Calculated properties

Calculations on gaseous MgCl(OEt) (name: chloro(ethoxo)magnesium) with binary-encounter-Bethe (BEB) theory on G0W0 levels//ωB97X-D3(BJ) (remark: not checked against measurements) yield a total electron ionization cross section at 100 eV of 13.4 Å², a total electron ionization cross section at 200 eV of 10.5 Å², a total electron ionization cross section at 500 eV of 6.08 Å² and a total electron ionization cross section at 1000 eV of 3.67 Å².
With ωB97X-D3(BJ), we obtain for the gas-phase insertion MoO2Cl2 + GeH2 → MoO2(GeH2Cl)Cl a TS entropy at 298 K and 1 bar relative to separated reactants (singlet pathway, step 2 of 2) of -160.9 J/(mol K) and a ZPE(TS) − ΣZPE(separated reactants) for step 2 of 2 on the singlet path of 13.2 kJ/mol.